First-principles data

r2SCAN+rVV10 run on trigonal Y₄As₂Te₃ (P-3m1), (0001) surface finished: surface energy = 0.16 J/m2
PBEsol run on eta-Nb₃Ni₂Si, (1 1 0) surface, spin polarisation off finished: surface energy = 2.68 J/m2
r2SCAN run on hexagonal Hf₅CuSn₃ (P6₃/mcm), (11-20) surface finished: surface energy = 1.70 J/m2
r2SCAN run on cubic Gd₃AlO (Pm-3m), (1 0 0) surface finished: surface energy = 1.06 J/m2
r2SCAN run on orthorhombic Ni₅Ta₁₁O₃₂ (Cmmm), (1 1 3) surface (remark: perhaps lowered by a distortion) finished: surface energy = 1.44 J/m2
r2SCAN+rVV10 run on monoclinic Cu₂SiTe₃ (Cc), (1 0 1) surface (remark: may be polar) finished: surface energy = 0.52 J/m2
r2SCAN run on orthorhombic MgRhIn₂ (Cmcm), (0 4 1) surface finished: surface energy = 0.91 J/m2
r2SCAN run on YThRu2 (Amm2), (100) surface finished: surface energy = 1.17 J/m2
r2SCAN run on Ba3SrRu2O9 (P63/mmc), (10-12) surface finished: surface energy = 1.00 J/m2
r2SCAN run on hexagonal NbPtAl (P6₃/mmc), (0001) surface finished: surface energy = 1.60 J/m2
r2SCAN run on orthorhombic Mn₂Ru₃Si (Immm), (1 2 1) surface finished: surface energy = 2.67 J/m2
r2SCAN run on rhombohedral LuScZrWRu₄ (R3m), (01-15) surface finished: surface energy = 2.27 J/m2
r2SCAN run on CaAuSb (P63mc), (11-24) surface finished: surface energy = 0.63 J/m2
r2SCAN run on L12 ScAl3 (Pm-3m), (221) surface finished: surface energy = 1.51 J/m2
r2SCAN+rVV10 run on orthorhombic Y₂CdSe₄ (Pnma), (1 0 0) surface finished: surface energy = 0.72 J/m2
PBEsol run on cubic Cr₂Al₃SiC (Fd-3m), (3 1 1) surface finished: surface energy = 0.75 J/m2
r2SCAN run on Ta2WRe4Al (I4/mmm), (116) surface finished: surface energy = 3.48 J/m2
r2SCAN+rVV10 run on triclinic CsZn₄Ga₅Se₁₂ (P1), (1 0 -1) surface finished: surface energy = 0.58 J/m2
r2SCAN run on In3GaO6 (R3), (10-17) surface (remark: may be polar) finished: surface energy = 1.42 J/m2
r2SCAN run on monoclinic KIn₃Cr₂V₂Cl₁₂ (C2), (2 0 -1) surface finished: surface energy = 0.28 J/m2
r2SCAN run on monoclinic La₂ScGaO₆ (P2₁/c), (0 1 0) surface finished: surface energy = 1.26 J/m2
r2SCAN+rVV10 run on monoclinic GdCuHg₇Zn₇Se₈S₈ (Cm), (1 0 1) surface finished: surface energy = 0.50 J/m2
r2SCAN+rVV10 run on TlAgZnGeS4 (I-4), (100) surface finished: surface energy = 0.36 J/m2
r2SCAN run on orthorhombic PdPt₂Cu (Cmmm), (0 0 1) surface finished: surface energy = 1.88 J/m2
r2SCAN+rVV10 run on tetragonal ZnIn₂SnN₄ (I-4), (1 0 2) surface finished: surface energy = 1.82 J/m2
r2SCAN run on rhombohedral Lu₂Mg₇ (R3m), (10-10) surface finished: surface energy = 0.88 J/m2
r2SCAN+rVV10 run on L12 Cu₃Ag (Pm-3m), (2 2 1) surface finished: surface energy = 1.73 J/m2
r2SCAN run on Hf3N (R-3m), (10-17) surface finished: surface energy = 1.98 J/m2
r2SCAN run on trigonal Ta₂V₄O₉ (P-3c1), (10-11) surface finished: surface energy = 1.64 J/m2
r2SCAN run on Zr4W3Re5 (R-3m), (0001) surface finished: surface energy = 2.98 J/m2
r2SCAN run on orthorhombic NbV₃O₁₀ (Pmn2₁), (0 0 1) surface finished: surface energy = 0.49 J/m2
r2SCAN run on Cu2Cd3Ge4S12 (I-4), (116) surface (remark: may be polar) finished: surface energy = 0.49 J/m2